Relaxed structures from a DFT study of Pd on Sb's site in BiSbTe3 (P2/m)

They can include metastable forms and reference structures, such as a clean host or a free molecule. Learned potentials proposed many of the starting structures, and made any amorphous part.

A periodic cell (Bi10PdSb9Te30, charge -1), relaxed in r2SCAN+rVV10:
50
Lattice="-7.5259 8.6777 0.0044 5.0161 4.3389 10.3884 2.5098 8.6777 -10.3928" pbc="T T T"
Sb 1.29 10.858 -8.459
Bi -2.547 13.099 -8.33
Te 0.109 8.678 -6.702
Te 0.16 13.065 -6.743
Te 3.72 10.852 -6.642
Te -3.759 15.245 -6.554
Te -1.311 10.837 -3.871
Te -1.158 6.516 -3.779
Te -1.209 15.19 -3.778
Te -5.112 13.079 -3.722
Te 2.26 8.977 -3.404
Te 2.247 12.711 -3.407
Bi -2.492 8.714 -2.159
Bi -2.49 12.926 -2.126
Sb 1.278 6.581 -1.952
Sb -6.287 10.852 -2.042
Bi 4.978 12.985 -2.014
Sb 1.211 15.089 -1.989
Bi -2.524 17.332 -2.016
Pd 1.207 10.845 -1.764
Te 0.122 8.9 -0.188
Te 0.14 12.789 -0.21
Te 0.007 4.316 -0.023
Te -3.749 6.515 -0.012
Te -7.507 8.676 -0.001
Te -3.75 10.839 -0.036
Te -3.734 15.174 0.021
Te 3.764 15.204 -0.015
Te 0.013 17.337 0.024
Te 3.845 10.854 0.086
Sb 6.23 10.88 1.896
Bi 2.52 4.33 1.996
Sb -1.234 6.504 1.961
Bi 2.498 8.638 2.005
Bi -5.043 8.671 2.042
Sb -1.215 10.846 1.957
Bi 2.525 13.042 2.029
Sb -1.189 15.224 2.075
Te -2.376 8.66 3.647
Te 5.13 8.634 3.675
Te 1.232 10.849 3.733
Te -2.405 12.986 3.674
Te 1.205 6.468 3.756
Te 1.255 15.206 3.819
Te 3.768 6.482 6.608
Te -3.744 10.819 6.634
Te -0.084 8.668 6.673
Te -0.132 12.999 6.664
Bi 2.511 8.677 8.333
Sb -1.275 10.795 8.365

A periodic cell (Bi10PdSb9Te30, charge -1, atomic moments summing to 1.4 μB), relaxed in r2SCAN+rVV10:
50
Lattice="-7.5259 8.6777 0.0044 5.0161 4.3389 10.3884 2.5098 8.6777 -10.3928" pbc="T T T"
Sb 1.259 10.89 -8.431
Bi -2.533 13.06 -8.375
Te 0.084 8.674 -6.712
Te 0.108 13.028 -6.745
Te 3.699 10.859 -6.629
Te -3.86 15.216 -6.63
Te -1.18 6.527 -3.776
Te -1.219 15.162 -3.793
Te -5.078 13.038 -3.706
Te 2.325 8.848 -3.497
Te -0.987 10.844 -3.544
Te 2.318 12.817 -3.484
Sb 1.269 6.552 -2
Bi -2.472 8.687 -2.035
Sb -6.272 10.845 -2.038
Bi -2.47 12.984 -2.033
Bi 5.006 12.996 -2.045
Sb 1.239 15.117 -2.03
Bi -2.523 17.332 -2.044
Pd 1.247 10.84 -1.811
Te 0.075 8.789 -0.092
Te 3.63 10.844 -0.093
Te 0.083 12.889 -0.09
Te -0.007 4.327 -0.008
Te -3.759 6.504 -0.004
Te 3.77 6.512 0.015
Te -3.772 10.841 -0.009
Te 3.758 15.194 -0.023
Te 0 17.362 -0.005
Sb -1.204 6.562 1.925
Sb 6.23 10.863 1.912
Bi 2.491 4.348 2.014
Bi -5.055 8.689 2.033
Bi 2.526 8.669 2.041
Sb -1.22 10.844 1.966
Bi 2.517 13.026 2.015
Sb -1.185 15.15 1.974
Te 5.138 8.649 3.657
Te -2.41 8.653 3.662
Te -2.407 12.997 3.666
Te 1.193 6.489 3.76
Te 1.211 10.852 3.755
Te 1.24 15.186 3.754
Te 3.788 6.499 6.591
Te -3.728 10.827 6.619
Te -0.088 8.659 6.674
Te -0.078 13.035 6.685
Bi 2.519 8.674 8.328
Sb -1.276 10.823 8.386
Te -2.503 13.002 10.371

A periodic cell (Bi10PdSb9Te30, charge +1), relaxed in r2SCAN+rVV10:
50
Lattice="-7.5259 8.6777 0.0044 5.0161 4.3389 10.3884 2.5098 8.6777 -10.3928" pbc="T T T"
Sb 1.271 10.863 -8.464
Bi -2.55 13.041 -8.41
Te 0.06 8.696 -6.719
Te 0.09 13.028 -6.737
Te 3.678 10.851 -6.649
Te -3.903 15.226 -6.636
Te -1.189 6.524 -3.771
Te -1.262 15.173 -3.784
Te -5.086 13.039 -3.701
Te -0.92 10.87 -3.485
Te 2.267 8.934 -3.424
Te 2.271 12.743 -3.423
Bi -2.515 8.664 -2.05
Sb -6.277 10.85 -2.064
Sb 1.228 6.544 -1.953
Bi -2.511 13.028 -2.007
Bi 5.029 12.993 -2.038
Sb 1.212 15.139 -2
Bi -2.515 17.341 -2.04
Pd 1.223 10.851 -1.725
Te 0.096 8.853 -0.137
Te 3.56 10.842 -0.108
Te 0.088 12.831 -0.139
Te -0.021 4.325 -0.019
Te -3.768 6.512 -0.026
Te 3.767 6.519 0.033
Te -3.787 10.829 -0.006
Te 7.51 12.986 0
Te 3.726 15.203 -0.022
Te -0.021 17.359 -0.002
Bi 2.472 4.342 1.997
Sb -1.259 6.483 2.025
Bi -5.032 8.712 2.025
Sb -1.25 10.849 2.004
Sb 6.282 10.906 1.967
Bi 2.494 13.032 2.014
Bi 2.488 8.665 2.066
Sb -1.249 15.22 2.113
Te -2.431 8.642 3.694
Te 5.109 8.655 3.717
Te -2.446 12.993 3.698
Te 1.174 6.463 3.782
Te 1.2 10.851 3.759
Te 1.256 15.21 3.783
Te 3.774 6.489 6.583
Te -3.742 10.832 6.627
Te -0.097 8.658 6.666
Te -0.085 13.039 6.654
Bi 2.508 8.668 8.318
Sb -1.274 10.805 8.367

A periodic cell (Bi10PdSb9Te30, charge -3), relaxed in r2SCAN+rVV10:
50
Lattice="-7.5259 8.6777 0.0044 5.0161 4.3389 10.3884 2.5098 8.6777 -10.3928" pbc="T T T"
Sb 1.276 10.917 -8.41
Bi -2.556 13.073 -8.336
Te 0.092 8.686 -6.683
Te 0.081 13.002 -6.672
Te 3.727 10.915 -6.614
Te -3.764 15.216 -6.585
Te -1.241 10.897 -3.851
Te -1.225 6.501 -3.793
Te 2.49 8.742 -3.796
Te -5.082 12.994 -3.688
Te -1.19 15.212 -3.745
Te 2.399 13.049 -3.607
Pd 0.431 9.479 -2.266
Sb 1.273 6.769 -2.128
Bi -2.345 8.765 -2.08
Bi -2.485 12.95 -2.085
Sb -6.274 10.865 -1.983
Bi 4.916 13.029 -2.034
Sb 1.271 15.115 -2.035
Bi -2.548 17.367 -2.024
Te 0.005 0.045 0.033
Te 3.748 6.538 -0.002
Te -3.734 10.872 0.01
Te 0.024 13.004 0.042
Te 3.768 15.21 0.024
Te -0.014 4.373 0.052
Te -3.775 6.533 0.057
Te 3.795 10.862 0.053
Te -0.013 17.375 0.053
Te 0.006 8.718 0.219
Sb 6.212 10.855 1.945
Sb -1.188 15.145 1.907
Bi 2.539 4.399 2.047
Sb -1.265 6.518 2.014
Sb -1.217 10.891 1.967
Bi -5.053 8.693 2.059
Bi 2.567 8.695 2.084
Bi 2.495 13.052 2.058
Te -2.413 8.697 3.702
Te 5.149 8.711 3.715
Te -2.431 13.065 3.716
Te 1.231 6.541 3.787
Te 1.202 10.877 3.785
Te 1.169 15.178 3.764
Te 3.806 6.55 6.671
Te -3.76 10.873 6.655
Te -0.085 8.737 6.756
Te -0.148 13.022 6.753
Bi 2.544 8.702 8.405
Sb -1.294 10.879 8.44

A periodic cell (Bi10PdSb9Te30, charge -2, atomic moments summing to 0.7 μB), relaxed in r2SCAN+rVV10:
50
Lattice="-7.5259 8.6777 0.0044 5.0161 4.3389 10.3884 2.5098 8.6777 -10.3928" pbc="T T T"
Sb 1.266 10.889 -8.421
Bi -2.536 13.097 -8.315
Te 0.1 8.66 -6.711
Te 0.142 13.05 -6.747
Te 3.719 10.862 -6.617
Te -3.783 15.238 -6.566
Te -1.168 6.522 -3.771
Te -1.253 10.82 -3.798
Te -1.204 15.172 -3.789
Te -5.106 13.066 -3.707
Te 2.293 8.919 -3.437
Te 2.287 12.786 -3.444
Bi -2.467 8.709 -2.099
Bi -2.474 12.924 -2.108
Sb 1.289 6.579 -1.968
Sb -6.288 10.84 -2.02
Bi 4.974 12.996 -2.031
Sb 1.226 15.099 -2.009
Bi -2.533 17.32 -2.037
Pd 1.211 10.854 -1.818
Te 0.1 8.859 -0.143
Te 0.113 12.85 -0.147
Te 0 4.323 -0.004
Te -3.754 6.509 0.002
Te -3.76 10.843 -0.019
Te 3.76 10.849 0.013
Te -3.733 15.172 0.02
Te 3.766 15.194 -0.009
Te 0.006 17.342 0.018
Sb -1.189 6.594 1.893
Sb 6.179 10.851 1.868
Bi 2.509 4.337 2.012
Bi 2.524 8.647 2.022
Sb -1.209 10.847 1.96
Bi 2.513 13.037 2.034
Sb -1.143 15.146 1.976
Bi -5.073 8.665 2.051
Te 5.141 8.632 3.64
Te -2.384 8.671 3.643
Te 1.228 10.842 3.75
Te -2.399 12.993 3.665
Te 1.203 6.488 3.751
Te 1.25 15.184 3.805
Te 3.772 6.491 6.606
Te -3.737 10.818 6.635
Te -0.08 8.667 6.686
Te -0.115 13.003 6.696
Bi 2.516 8.679 8.344
Sb -1.286 10.808 8.394
Te -2.496 13.012 10.376

A periodic cell (Bi10PdSb9Te30, atomic moments summing to 0.7 μB), relaxed in r2SCAN+rVV10:
50
Lattice="-7.5259 8.6777 0.0044 5.0161 4.3389 10.3884 2.5098 8.6777 -10.3928" pbc="T T T"
Sb 1.284 10.855 -8.471
Bi -2.541 13.082 -8.363
Te 0.088 8.676 -6.728
Te 3.704 10.852 -6.651
Te 0.135 13.051 -6.748
Te -3.829 15.232 -6.599
Te -1.163 6.519 -3.778
Te -1.235 15.181 -3.791
Te -1.09 10.856 -3.659
Te -5.093 13.053 -3.719
Te 2.278 8.948 -3.428
Te 2.273 12.738 -3.435
Bi -2.503 8.681 -2.104
Sb -6.274 10.853 -2.065
Bi -2.501 12.982 -2.065
Sb 1.259 6.567 -1.958
Bi 5.008 12.991 -2.027
Sb 1.217 15.11 -2.009
Bi -2.509 17.341 -2.035
Pd 1.205 10.849 -1.784
Te 0.119 8.876 -0.179
Te 0.128 12.807 -0.199
Te 0.004 4.32 -0.024
Te -3.752 6.509 -0.022
Te -3.761 10.831 -0.025
Te 3.74 10.849 0.005
Te -3.727 15.188 0.033
Te 3.751 15.202 -0.029
Te 0.008 17.347 0.002
Te 0.004 21.674 -0.003
Sb 6.239 10.886 1.896
Bi 2.502 4.332 1.987
Sb -1.234 6.495 1.987
Bi 2.498 8.649 2.024
Bi -5.039 8.685 2.04
Sb -1.219 10.847 1.976
Bi 2.521 13.033 2.012
Sb -1.204 15.218 2.107
Te 5.118 8.641 3.69
Te -2.391 8.653 3.664
Te 1.228 10.85 3.74
Te -2.416 12.986 3.684
Te 1.197 6.463 3.76
Te 1.285 15.206 3.801
Te 3.779 6.484 6.592
Te -3.735 10.828 6.627
Te -0.098 13.022 6.65
Te -0.079 8.666 6.662
Bi 2.516 8.672 8.326
Sb -1.266 10.794 8.361

A periodic cell (Bi10PdSb9Te30, charge -2, atomic moments summing to 0.7 μB), relaxed in r2SCAN+rVV10:
50
Lattice="-7.5259 8.6777 0.0044 5.0161 4.3389 10.3884 2.5098 8.6777 -10.3928" pbc="T T T"
Sb 1.266 10.89 -8.426
Bi -2.538 13.092 -8.332
Te 0.137 13.04 -6.752
Te 0.105 8.665 -6.725
Te 3.732 10.867 -6.627
Te -3.794 15.242 -6.592
Te -1.163 6.528 -3.786
Te -1.221 10.831 -3.77
Te -1.198 15.18 -3.798
Te -5.098 13.076 -3.73
Te 2.293 8.91 -3.463
Te 2.293 12.787 -3.464
Bi -2.479 8.711 -2.103
Bi -2.481 12.943 -2.114
Sb 1.288 6.571 -2.001
Sb -6.287 10.851 -2.021
Bi 4.974 12.994 -2.043
Sb 1.233 15.099 -2.027
Bi -2.536 17.33 -2.047
Pd 1.111 10.843 -1.911
Te 0.109 12.85 -0.155
Te 0.09 8.846 -0.138
Te 0.012 4.327 -0.02
Te -3.739 6.514 -0.005
Te -7.494 8.684 -0.035
Te -3.748 10.851 -0.033
Te 3.767 10.851 -0.002
Te -3.722 15.181 0.006
Te 3.781 15.203 -0.021
Te 0.018 17.352 -0.004
Sb -1.196 6.592 1.882
Sb -1.206 10.847 1.939
Sb 6.184 10.841 1.857
Bi 2.515 4.345 2.009
Bi 2.516 8.65 2.007
Bi -5.069 8.672 2.033
Bi 2.517 13.037 2.011
Sb -1.138 15.143 1.951
Te 5.148 8.637 3.621
Te -2.376 8.67 3.629
Te 1.213 6.491 3.746
Te 1.232 10.849 3.735
Te -2.384 13.008 3.653
Te 1.27 15.186 3.787
Te 3.787 6.495 6.6
Te -3.726 10.826 6.619
Te -0.074 8.667 6.673
Te -0.102 13.015 6.682
Bi 2.525 8.681 8.33
Sb -1.283 10.817 8.377

A periodic cell (Bi10PdSb9Te30, charge -2, atomic moments summing to 0.7 μB), relaxed in r2SCAN+rVV10 with forces of up to 0.12 eV/Å left:
50
Lattice="-7.5259 8.6777 0.0044 5.0161 4.3389 10.3884 2.5098 8.6777 -10.3928" pbc="T T T"
Sb 1.216 10.893 -8.391
Bi -2.537 13.066 -8.33
Te 0.069 8.634 -6.713
Te 0.072 12.968 -6.71
Te 3.69 10.84 -6.619
Te -3.845 15.209 -6.601
Te -1.207 6.519 -3.769
Te -1.234 15.148 -3.8
Te -5.109 13.042 -3.702
Te -1.111 10.808 -3.621
Te 2.282 8.889 -3.459
Te 2.341 12.862 -3.524
Bi -2.481 12.948 -2.056
Sb 1.233 15.113 -2.063
Sb 1.257 6.554 -2
Bi -2.507 8.702 -2.049
Sb -6.303 10.849 -1.999
Bi 4.975 12.992 -2.047
Bi -2.54 17.316 -2.02
Pd 1.212 10.866 -1.879
Te 0.034 8.761 -0.052
Te 3.63 10.827 -0.081
Te 0.1 12.833 -0.148
Te -0.027 4.31 -0.001
Te -3.778 6.485 0.015
Te 3.748 6.496 0.021
Te -3.786 10.837 -0.001
Te 3.743 15.175 -0.014
Te -0.011 17.33 -0.005
Te -0.007 21.661 -0.031
Sb -1.198 6.621 1.856
Sb 6.15 10.831 1.855
Bi 2.464 4.338 2.036
Bi -5.095 8.653 2.045
Sb -1.234 10.86 1.955
Bi 2.494 13.008 2.021
Sb -1.178 15.141 1.966
Bi 2.498 8.655 2.05
Te 5.135 8.617 3.646
Te -2.419 8.658 3.635
Te -2.426 12.998 3.67
Te 1.176 6.49 3.754
Te 1.193 10.839 3.77
Te 1.229 15.162 3.783
Te 3.774 6.486 6.606
Te -3.745 10.81 6.627
Te -0.098 8.66 6.672
Te -0.112 13.02 6.711
Bi 2.495 8.665 8.336
Sb -1.313 10.824 8.408

A periodic cell (Bi10PdSb9Te30, charge -3), relaxed in r2SCAN+rVV10:
50
Lattice="-7.5259 8.6777 0.0044 5.0161 4.3389 10.3884 2.5098 8.6777 -10.3928" pbc="T T T"
Sb 1.232 10.897 -8.383
Bi -2.545 13.029 -8.376
Te 0.077 8.681 -6.673
Te 0.066 12.979 -6.72
Te 3.713 10.866 -6.624
Te -3.732 15.196 -6.597
Te 2.337 8.675 -3.758
Te -1.311 10.825 -3.805
Te -1.182 15.156 -3.799
Te -1.215 6.53 -3.741
Te 2.298 12.995 -3.692
Te -5.124 13.062 -3.656
Pd 2.813 10.796 -2.229
Bi -2.449 8.749 -2.063
Bi -2.457 12.938 -2.13
Bi 4.853 12.9 -2.113
Bi -2.677 17.413 -2.107
Sb 1.285 6.573 -2.017
Sb -6.331 10.83 -1.956
Sb 1.22 15.104 -2.037
Te -0.018 4.338 0.026
Te -3.768 6.503 0.037
Te 3.732 6.533 -0.002
Te -0.003 8.702 0.045
Te -3.758 10.868 0.008
Te 0.014 13.003 0.033
Te 3.753 15.157 0.008
Te -0.038 17.369 0.041
Te 3.785 10.872 0.231
Sb -1.204 6.608 1.919
Sb -1.177 15.133 1.904
Bi 2.507 4.378 2.036
Bi -5.06 8.69 2.004
Sb -1.218 10.85 1.951
Sb 6.301 10.832 2.027
Bi 2.53 8.658 2.065
Bi 2.469 13.045 2.079
Te -2.409 8.68 3.669
Te 5.111 8.703 3.708
Te -2.417 13.007 3.677
Te 1.205 6.497 3.789
Te 1.184 10.843 3.787
Te 1.113 15.223 3.777
Te 3.809 6.526 6.631
Te -3.694 10.827 6.604
Te -0.091 8.674 6.728
Te -0.137 13.011 6.757
Bi 2.522 8.652 8.369
Sb -1.297 10.835 8.453
Te 5.011 4.335 10.373

A periodic cell (Bi20PdSb19Te60, charge +1), relaxed in r2SCAN+rVV10:
100
Lattice="10.0357 4.3389 -10.3972 -2.5098 13.0166 10.3928 12.5419 4.3389 10.384" pbc="T T T"
Te 7.579 4.336 -6.715
Te 11.209 6.512 -6.652
Te 13.855 6.536 -3.763
Te 6.656 6.515 -3.454
Te 9.811 4.621 -3.433
Te 9.826 8.432 -3.404
Bi 5.032 4.35 -2.013
Sb 16.291 6.516 -2.018
Bi 12.559 8.682 -2.027
Sb 8.761 10.83 -1.986
Pd 8.774 6.511 -1.714
Te 7.624 4.5 -0.126
Te 11.066 6.514 -0.141
Te 7.635 8.49 -0.144
Te 3.771 2.17 -0.012
Te 3.765 6.511 0.002
Te 15.042 8.681 -0.015
Te 11.291 10.863 0.018
Te 7.527 13.023 0
Sb 13.827 15.192 1.944
Bi 2.485 4.345 2.011
Bi 10.031 4.337 2.032
Sb 6.288 6.513 1.985
Sb 13.83 6.516 2.015
Bi 2.487 8.663 2.028
Bi 10.026 8.68 2.028
Bi 17.57 8.699 1.977
Sb 6.282 10.874 2.031
Sb 13.815 10.862 1.978
Sb 21.332 10.858 1.977
Bi 10.029 13.033 2.013
Bi 17.563 13.022 2.021
Sb 6.291 15.211 1.956
Bi 10.006 17.372 2.016
Te 5.079 12.984 3.648
Te 12.637 17.396 3.642
Te 5.089 4.336 3.667
Te 8.716 6.501 3.745
Te 16.224 6.495 3.689
Te 5.086 8.67 3.682
Te 12.609 8.674 3.675
Te 16.273 10.837 3.734
Te 8.722 10.851 3.748
Te 12.63 13.031 3.665
Te 20.147 13.005 3.673
Te 16.237 15.186 3.729
Te 1.166 6.475 3.76
Te 8.684 15.215 3.75
Te 3.809 6.522 6.636
Te 11.353 6.519 6.627
Te 3.831 10.843 6.633
Te 11.359 10.863 6.628
Te 3.832 15.213 6.642
Te 11.337 15.21 6.609
Te 18.889 15.183 6.629
Te 7.454 4.356 6.694
Te -0.063 8.654 6.697
Te 7.454 8.695 6.695
Te 14.998 8.71 6.689
Te 14.989 13.018 6.678
Te 7.461 13.059 6.682
Te 14.982 17.366 6.69
Bi 10.035 4.347 8.345
Bi 10.041 8.69 8.342
Bi 2.522 13.022 8.344
Bi 10.037 13.032 8.339
Bi 17.573 17.357 8.336
Sb 6.254 6.513 8.382
Sb 13.792 6.524 8.369
Bi 2.511 8.682 8.363
Sb -1.263 10.845 8.384
Sb 6.264 10.866 8.379
Sb 13.788 10.858 8.388
Bi 17.578 13.018 8.356
Sb 6.257 15.227 8.405
Sb 13.779 15.184 8.367
Bi 10.034 17.374 8.358
Te 8.775 6.517 10.37
Te 5.02 8.69 10.386
Te 12.541 8.676 10.375
Te 1.252 10.86 10.384
Te 8.781 10.859 10.372
Te 5.016 13.035 10.377
Te 12.54 13.017 10.38
Te 8.782 15.2 10.379
Te 16.31 15.17 10.383
Te 12.522 17.36 10.374
Te 16.305 19.518 10.36
Bi 15.02 17.324 12.341
Sb 11.294 10.839 12.371
Bi 7.521 13.017 12.397
Sb 3.775 15.194 12.379
Sb 11.29 15.17 12.36
Te 10.098 13 14.064
Te 6.204 15.181 14.125
Te 13.722 15.18 14.115
Te 10.1 17.342 14.065
Te 8.843 15.201 17.022
Te 12.469 17.369 17.078
Te 10.04 17.354 20.761

A periodic cell (Bi20PdSb19Te60, charge -2, atomic moments summing to 0.7 μB), relaxed in r2SCAN+rVV10:
100
Lattice="10.0357 4.3389 -10.3972 -2.5098 13.0166 10.3928 12.5419 4.3389 10.384" pbc="T T T"
Te 7.621 4.332 -6.707
Te 11.226 6.518 -6.65
Te 6.308 6.52 -3.795
Te 13.844 6.531 -3.768
Te 9.846 8.471 -3.455
Te 9.837 4.596 -3.449
Bi 5.057 4.414 -2.133
Sb 16.283 6.518 -1.999
Bi 12.506 8.682 -2.045
Sb 8.783 10.783 -2.002
Pd 8.731 6.521 -1.842
Te 7.635 8.51 -0.162
Te 7.628 4.516 -0.147
Te 3.783 2.189 -0.014
Te 3.774 6.509 -0.024
Te 11.278 6.513 0.006
Te 15.068 8.686 -0.011
Te 11.281 10.873 -0.017
Te 7.536 13.025 -0.012
Sb 6.309 6.522 1.927
Sb 13.694 6.512 1.851
Sb 6.311 10.803 1.909
Bi 2.505 4.346 2.011
Bi 10.022 4.348 1.996
Bi 2.507 8.677 2
Bi 10.021 8.695 1.984
Sb 21.33 10.828 1.979
Sb 13.826 10.855 1.983
Bi 10.025 13.041 2.024
Bi 17.555 13.009 2.019
Sb 6.306 15.171 1.975
Sb 13.819 15.23 1.958
Bi 10.045 17.393 2.008
Bi 17.531 8.635 2.053
Te 5.108 4.354 3.64
Te 5.106 8.662 3.641
Te 12.606 8.666 3.635
Te 5.135 12.962 3.625
Te 12.639 17.4 3.622
Te 1.191 6.496 3.745
Te 8.718 6.519 3.718
Te 16.274 6.493 3.746
Te 8.708 10.846 3.715
Te 16.235 10.844 3.75
Te 12.617 13.018 3.659
Te 20.142 13.003 3.669
Te 8.717 15.215 3.746
Te 16.242 15.187 3.73
Te 3.811 6.52 6.635
Te 11.361 6.526 6.633
Te 3.848 10.871 6.63
Te 11.351 10.86 6.629
Te 3.874 15.22 6.606
Te 11.34 15.212 6.62
Te 18.897 15.18 6.603
Te 7.455 4.359 6.704
Te -0.058 8.676 6.697
Te 7.454 8.706 6.706
Te 14.969 8.692 6.671
Te 14.969 13.037 6.682
Te 7.473 13.07 6.685
Te 14.982 17.368 6.695
Bi 10.043 13.034 8.335
Bi 17.598 12.961 8.272
Bi 2.54 13.054 8.347
Bi 17.579 17.331 8.348
Bi 10.001 17.38 8.34
Bi 10.047 4.347 8.361
Sb 6.24 6.513 8.403
Sb 13.798 6.525 8.384
Bi 2.517 8.692 8.357
Bi 10.034 8.679 8.367
Sb -1.255 10.84 8.383
Sb 6.274 10.886 8.384
Sb 13.784 10.854 8.375
Sb 13.777 15.189 8.384
Sb 6.277 15.283 8.375
Te 12.55 4.342 10.368
Te 8.78 6.516 10.375
Te 5.028 8.696 10.373
Te 12.549 8.689 10.374
Te 1.261 10.872 10.376
Te 8.786 10.858 10.385
Te 5.024 13.035 10.392
Te 12.544 13.015 10.373
Te 8.797 15.193 10.391
Te 16.307 15.174 10.362
Te 12.548 17.367 10.38
Te 16.31 19.53 10.369
Sb 3.827 15.278 12.286
Sb 11.309 10.847 12.371
Bi 7.518 13.031 12.406
Sb 11.313 15.205 12.365
Bi 15.035 17.365 12.399
Te 10.101 17.363 14.04
Te 10.111 13.015 14.06
Te 6.206 15.201 14.115
Te 13.75 15.175 14.125
Te 8.846 15.197 17.024
Te 12.491 17.385 17.081

A periodic cell (Bi20PdSb19Te60, atomic moments summing to 0.7 μB), relaxed in r2SCAN+rVV10:
100
Lattice="10.0357 4.3389 -10.3972 -2.5098 13.0166 10.3928 12.5419 4.3389 10.384" pbc="T T T"
Te 7.615 4.333 -6.696
Te 11.226 6.521 -6.645
Te 13.863 6.541 -3.741
Te 6.483 6.517 -3.605
Te 9.825 4.627 -3.419
Te 9.838 8.418 -3.397
Bi 5.04 4.378 -2.056
Sb 16.302 6.517 -1.993
Bi 12.55 8.677 -2.002
Sb 8.768 10.8 -1.971
Pd 8.754 6.51 -1.757
Te 7.663 8.456 -0.183
Te 7.645 4.527 -0.148
Te 3.781 2.181 -0.006
Te 3.778 6.514 0.006
Te 11.253 6.516 0.005
Te 15.065 8.692 0.008
Te 11.298 10.87 0.021
Te 7.544 13.023 0.017
Bi 2.498 4.35 2.014
Bi 10.041 4.345 2.032
Sb 6.302 6.511 1.978
Sb 13.775 6.515 1.958
Bi 2.504 8.676 2.035
Bi 10.04 8.683 2.023
Bi 17.564 8.668 2.039
Sb 13.831 10.863 1.995
Sb 21.339 10.855 1.989
Bi 10.041 13.044 2.038
Bi 17.568 13.019 2.027
Sb 6.32 15.211 1.971
Sb 13.839 15.198 1.952
Bi 10.027 17.389 2.01
Sb 6.293 10.879 2.056
Te 12.647 17.406 3.641
Te 5.104 4.339 3.666
Te 8.723 6.51 3.749
Te 16.264 6.5 3.739
Te 5.1 8.664 3.688
Te 12.618 8.672 3.673
Te 5.106 12.983 3.673
Te 12.639 13.038 3.677
Te 20.152 13.009 3.685
Te 16.247 15.189 3.737
Te 1.183 6.483 3.763
Te 16.268 10.848 3.758
Te 8.736 10.855 3.759
Te 8.714 15.226 3.759
Te 11.361 6.521 6.639
Te 3.841 10.852 6.642
Te 11.364 10.872 6.647
Te 3.858 15.214 6.644
Te 11.35 15.23 6.641
Te 18.895 15.187 6.635
Te 7.46 4.354 6.71
Te 3.809 6.508 6.653
Te -0.058 8.654 6.712
Te 7.461 8.698 6.71
Te 14.988 8.704 6.692
Te 14.98 13.038 6.694
Te 7.477 13.073 6.694
Te 14.997 17.372 6.719
Bi 17.578 13.001 8.332
Bi 10.044 4.346 8.361
Sb 6.256 6.511 8.401
Sb 13.8 6.523 8.378
Bi 2.518 8.685 8.368
Bi 10.044 8.683 8.364
Sb -1.255 10.833 8.398
Sb 6.276 10.878 8.388
Sb 13.792 10.862 8.398
Bi 2.534 13.032 8.359
Bi 10.047 13.041 8.354
Sb 13.794 15.193 8.409
Sb 6.268 15.253 8.414
Bi 17.585 17.348 8.367
Bi 10.032 17.386 8.379
Te 8.784 6.518 10.382
Te 5.031 8.696 10.394
Te 12.55 8.682 10.384
Te 1.262 10.865 10.394
Te 8.792 10.859 10.383
Te -2.499 13.016 10.395
Te 5.03 13.036 10.391
Te 12.552 13.023 10.396
Te 8.799 15.203 10.402
Te 16.32 15.177 10.399
Te 12.544 17.369 10.402
Te 16.318 19.529 10.385
Sb 11.307 10.841 12.385
Bi 7.53 13.023 12.41
Sb 3.794 15.199 12.374
Sb 11.307 15.187 12.386
Bi 15.025 17.353 12.39
Te 10.11 13.005 14.08
Te 6.214 15.187 14.136
Te 13.738 15.182 14.14
Te 10.107 17.357 14.075
Te 8.848 15.19 17.038
Te 12.485 17.372 17.091
